Computed values

crystal, space group, theory, remark, ΔE_f [eV/atom]
TaCs₂SI₅, I4mm, r²SCAN+rVV10+SOC, -, -1.43
MoLa₆Se₁₂, R3̄, HSE06, -, -1.73
TiTaNb, P3m1, HSE06, doubtful: it includes the strain energy of another functional's geometry, 0.05
ordered Mg₀.₆Zn₀.₄S₀.₆Se₀.₄, R3m, LDA, -, -1.13
PtRh₃, Cmmm, HSE06, doubtful: it includes the strain energy of another functional's geometry, 0.00
W₃Ta₂C₂N₃, P3m1, SOGGA11, -, -0.62
MgCu₂O₄, I4₁/amd, PBEsol, -, -1.10
HgPbBr₂I₂, C2/m, MACE-MPA-0+D3(BJ) (machine-learned potential), -, -0.86
CoFeNbSi, F4̄3m, RPA@PBEsol, doubtful: it includes the strain energy of another functional's geometry, -0.32
CsRbLi4Bi2, Pmm2, r2SCAN, -, -0.61
GaSc₆N₇, R3̄, PET-OMat-S (machine-learned potential), -, -1.67
Cu₂LiSbS₄, I4̄2m, r2SCAN, -, -0.55